| Compound | Space group | Case | observed | Method | Theoretical direct band gap [eV] |
|---|---|---|---|---|---|
| chalcopyrite-type zinc silicon diphosphide | - | (110) facet, d_slab = 3.8 Å | bulk ZnSiP2 (I-42d): smallest direct gap 2.96 eV (300 K, electroreflectance) | HSE06@PBE | 2.303 |
| TlGaSeTe | R3m, #160 | 2D slab, N = 2 layers | - | HSEsol | 1.011 |